Calculated properties

When the saddle point for H migration into the Al/Sc-terminated (111) surface of Al3Sc (most weakly bound H adatom at a coverage of 10.3 atoms/nm² (9 per cell), the rest remaining adsorbed, between its most stable surface site and its most stable subsurface site within 2.15 Å of the surface) is calculated with rev-vdW-DF2 (remark: the saddle leads to a state with another adatom moved), the lower transverse-mode frequency of hydrogen in the rigid-lattice approximation is 940 cm-1 and the H vib. freq. (fixed host, higher of 2 modes ⊥ to path) is 1506 cm-1.
We ran rev-vdW-DF2 on subsurface interstitial H under the Co/Si-terminated CoSi2(110) surface (1.2 H atoms/nm², most stable site 2.15 to 4.3 Å deep) and found that its ν_min(H) (lowest of 3 modes, fixed host) is 606 cm-1, its H local vibrational mode (LVM) frequency, middle of three, host frozen is 642 cm-1 and its ν_max(H) (highest of 3 modes, fixed host) is 2043 cm-1.
When an extra H atom in amorphous Ni50Zr50 (in one cell, at the most stable site, with nearby atoms Zr 2.03, Zr 2.05, Zr 2.11, Zr 2.12 Å away) is calculated with r²SCAN (remark: a learned potential made the glass), the hydrogen vibrational wavenumber in the fixed host (lowest of three modes) is 1053 cm-1, the vibrational wavenumber of H in the frozen host (intermediate of three modes) is 1170 cm-1 and the hydrogen vibrational wavenumber in the fixed host (highest of three modes) is 1240 cm-1.
We ran rev-vdW-DF2 on the transition state for diffusion of H into the Al-terminated θ-CuAl2(001) surface (the most weakly bound atom of an adsorbed layer of 9.6 H atoms/nm² (7 per cell), with the others left on the surface, between its most stable site up to 2.15 Å deep and that 2.15 to 5 Å deep) (remark: the saddle leads to a state with another adatom moved) and found that its lower transverse-mode frequency of hydrogen in the rigid-lattice approximation is 624 cm-1 and its H vib. freq. (fixed host, higher of 2 modes ⊥ to path) is 1183 cm-1.
We ran rev-vdW-DF2 on atomic H on the Cu(111) surface (the most weakly bound atom of an adsorbed layer of 15.8 H atoms/nm² (8 per cell), with the others left on the surface, most stable site) and found that its ν_min(H) (lowest of 3 modes, fixed host) is 943 cm-1, its H local vibrational mode (LVM) frequency, middle of three, host frozen is 1041 cm-1 and its ν_max(H) (highest of 3 modes, fixed host) is 1116 cm-1.
We ran rev-vdW-DF2 on the TS for inward diffusion of H at W(110) (between the most favorable on-surface site and the most favorable site in the first 2.15 Å below the surface, 1.8 H atoms/nm²) and found that its lower transverse-mode frequency of hydrogen in the rigid-lattice approximation is 1563 cm-1 and its H vib. freq. (fixed host, higher of 2 modes ⊥ to path) is 1791 cm-1.
When an adatom of hydrogen on the (110)-oriented niobium surface (H areal density 1.6 nm⁻², minimum-energy site) is calculated with rev-vdW-DF2, the ν_min(H) (lowest of 3 modes, fixed host) is 860 cm-1, the H local vibrational mode (LVM) frequency, middle of three, host frozen is 965 cm-1 and the ν_max(H) (highest of 3 modes, fixed host) is 977 cm-1.
We ran rev-vdW-DF2 on the H in-diffusion saddle point for the Si termination of Mo3Si(110) (H at 1.5 at./nm², between its strongest binding sites 0 to 2.15 Å and 2.15 to 4.3 Å under the surface) and found that its lower transverse-mode frequency of hydrogen in the rigid-lattice approximation is 1361 cm-1 and its H vib. freq. (fixed host, higher of 2 modes ⊥ to path) is 1764 cm-1.
When an excess hydrogen atom in a-TiN (in one simulation cell, at the energetically most favorable site, 1.91, 1.93, 2.02 and 2.02 Å from neighboring Ti atoms) is calculated with r²SCAN (remark: a learned potential made the glass), the hydrogen vibrational wavenumber in the fixed host (lowest of three modes) is 1040 cm-1, the vibrational wavenumber of H in the frozen host (intermediate of three modes) is 1224 cm-1 and the hydrogen vibrational wavenumber in the fixed host (highest of three modes) is 1326 cm-1.
When the TS for inward diffusion of H at Rh(111) (the most weakly bound atom of an adsorbed layer of 14.2 H atoms/nm² (8 per cell), with the others left on the surface, between its most stable site up to 2.15 Å deep and that 2.15 to 4.3 Å deep) is calculated with rev-vdW-DF2, the lower transverse-mode frequency of hydrogen in the rigid-lattice approximation is 1616 cm-1 and the H vib. freq. (fixed host, higher of 2 modes ⊥ to path) is 1620 cm-1.
We ran rev-vdW-DF2 on subsurface interstitial H under the Si-terminated C54-TiSi2(111) surface (axes a < b < c, the most weakly bound atom of an adsorbed layer of 10.3 H atoms/nm² (7 per cell), with the others left on the surface, most stable site up to 2.15 Å deep) (remark: the clean surface is partly reconstructed; the layer reconstructs the surface, and other reconstructions may be lower) and found that its ν_min(H) (lowest of 3 modes, fixed host) is 593 cm-1, its H local vibrational mode (LVM) frequency, middle of three, host frozen is 956 cm-1 and its ν_max(H) (highest of 3 modes, fixed host) is 1615 cm-1.
When subsurface interstitial H under the Mo(110) surface (the most weakly bound atom of an adsorbed layer of 14.3 H atoms/nm² (8 per cell), with the others left on the surface, most stable site up to 2.15 Å deep) is calculated with rev-vdW-DF2, the ν_min(H) (lowest of 3 modes, fixed host) is 1123 cm-1, the H local vibrational mode (LVM) frequency, middle of three, host frozen is 1411 cm-1 and the ν_max(H) (highest of 3 modes, fixed host) is 1495 cm-1.
We ran rev-vdW-DF2 on the transition state for diffusion of H into the Si-terminated tetragonal WSi2(112) surface (most weakly bound H adatom at a coverage of 9.7 atoms/nm² (8 per cell), the rest remaining adsorbed, between its most stable surface site and its most stable subsurface site within 2.15 Å of the surface) and found that its lower transverse-mode frequency of hydrogen in the rigid-lattice approximation is 865 cm-1 and its H vib. freq. (fixed host, higher of 2 modes ⊥ to path) is 1966 cm-1.
When the transition state for diffusion of H into the Ru/Si-terminated CsCl-type RuSi(110) surface (most weakly bound H adatom at a coverage of 9.6 atoms/nm² (7 per cell), the rest remaining adsorbed, between its most stable surface site and its most stable subsurface site within 2.15 Å of the surface) is calculated with rev-vdW-DF2, the lower transverse-mode frequency of hydrogen in the rigid-lattice approximation is 951 cm-1 and the H vib. freq. (fixed host, higher of 2 modes ⊥ to path) is 1095 cm-1.
When an adatom of hydrogen on the (100)-oriented palladium surface (H areal density 1.6 nm⁻², minimum-energy site) is calculated with rev-vdW-DF2, the ν_min(H) (lowest of 3 modes, fixed host) is 228 cm-1, the H local vibrational mode (LVM) frequency, middle of three, host frozen is 1154 cm-1 and the ν_max(H) (highest of 3 modes, fixed host) is 1210 cm-1.
When the TS for inward diffusion of H at Ru(0001) (H at 1.7 at./nm², between its strongest binding sites 0 to 2.15 Å and 2.15 to 4.3 Å under the surface) is calculated with rev-vdW-DF2, the lower transverse-mode frequency of hydrogen in the rigid-lattice approximation is 1784 cm-1 and the H vib. freq. (fixed host, higher of 2 modes ⊥ to path) is 1789 cm-1.